Calculated properties

Crystal & Space group & Method & net magnetization [μ_B/atom] \\
\hline
Ba2GeS & Pnma & r2SCAN+rVV10 & 0.0 \\
TaSn2 & Fddd & r2SCAN & 0.0 \\
cubic antiperovskite La3AlN & - & r2SCAN & 0.0 \\
Sr2Se2S & I41md & r2SCAN+rVV10 & 0.0 \\
orthorhombic BeSiN2 & Pna21 & r2SCAN & 0.0 \\
rubidium silver zinc sulfide RbAgZnS2 & P21/c & r2SCAN+rVV10 & 0.0 \\
titanium nickel indium antimonide Ti2Ni2InSb & P-4m2 & r2SCAN & 0.0 \\
platinum zinc aluminum silicide Pt2ZnAl2Si & P-4m2 & r2SCAN & 0.0 \\
copper molybdenum telluride Cu2MoTe4 & I-42m & r2SCAN & 0.0 \\
technetium antimonide TcSb & P213 & r2SCAN & 0.0 \\
strontium magnesium phosphide Sr3MgP & Pm-3m & r2SCAN & 0.0 \\
intermetallic Mg5PdAl3 & P-62m & r2SCAN & 0.0 \\
L12 Pt3Zn & Pm-3m & r2SCAN & 0.0 \\
intermetallic Zr4Al3 & P6/mmm & r2SCAN & 0.0 \\
Hg3SiTe2F6 & P-3m1 & r2SCAN+D4 & 0.0 \\
potassium sodium niobium oxide KNaNb2O6 & R3 & PBEsol & 0.0 \\
intermetallic ThCoAl & C2/m & PBEsol & 0.0 \\
ThC2 & P42/mmc & r2SCAN & 0.0 \\
LaCoGeSi2 & I4mm & r2SCAN & 0.0 \\
γ-glycine (C2H5O2N) & - & vdW-DF2 & 0.0 \\
silver aluminum oxide AgAlO2 & I-42d & HSE06 & 0.0 \\
Li7TaO6 & R3 & r2SCAN & 0.0 \\
barium titanium sulfide BaTi4S8 & R-3m & PBEsol & 0.0 \\
Cs2SiTe3 & C2/m & r2SCAN & 0.0 \\
Na3N & R-3m & r2SCAN & 0.0 \\
KSnSbAs2 & R3m & HSE06 & 0.0 \\
potassium lutetium zinc germanide K2Lu3Zn6Ge4 & P-3m1 & PBEsol & 0.0 \\
barium copper selenide BaCu2Se2 & I4/mmm & r2SCAN & 0.0 \\
potassium phosphide KP7 & P21/m & r2SCAN+rVV10 & 0.0 \\
arsenopyrite-type FeAsTe & - & r2SCAN & 0.0 \\
lithium magnesium silicide Li2MgSi & P63mc & r2SCAN & 0.0 \\
Rb2ZrO3 & Cmc21 & r2SCAN & 0.0 \\